## Gd3ZnO (gadolinium zinc oxide) (space group Pm-3m, #221)
r2SCAN+rVV10 results
compression modulus: 82 GPa

## Nb4CrSi3 (niobium chromium silicide) (space group I4/mcm, #140), dilute Cu impurity
r²SCAN results
dissolution energy of copper: 0.54 eV
enthalpy of dissolution per Cu atom at saturation: 0.76 eV
volume change per Cu solute atom: -0.6 Å3
heat of solution at saturation minus that from the element: 0.22 eV

## Li2CuGeS4 (space group I-42m, #121)
r²SCAN results
remark: the magnetic order is undecided
site magnetic moment (max.): 0.40 Bohr magnetons
saturation magnetization: 0.07 T
min(E_non-FM) − EFM: 2 meV per magnetic atom

## Ba-Sr-Ir compound BaSrIr (space group F-43m, #216)
r2SCAN+rVV10 results
density: 7.18 g cm⁻³
energy above the convex hull of competing phases: 121 meV atom⁻¹
atomization energy per atom: 4.03 eV/atom
Fermi-level density of states: 0.91 per eV per atom